Computed values

formula	case	functional	remark	reaction energy (each species adsorbed separately) [eV]
the reaction Rh(cod)* + O* → Rh(cyclo[CH2CH2CHCHCH2CHCHCH])* + OH* on Rh(100)	cod: 1,5-cyclooctadiene	optB88-vdW//rev-vdW-DF2	this method puts whole depositions too far uphill	0.16